Simulation summary

According to transition-state theory on RPBE with r²SCAN+rVV10's prefactor, isolated Au_ad on Cu(100) (biaxial tension, ε = 3%) (remark: not checked against measurements) has a hopping rate per path in the easiest direction at 25 °C of 5300 s⁻¹, a hopping rate per path in the easiest direction at 100 °C of 280000 s⁻¹, a hopping rate per path in the easiest direction at 250 °C of 2.7e+07 s⁻¹ and a hopping rate per path in the easiest direction at 400 °C of 3.3e+08 s⁻¹.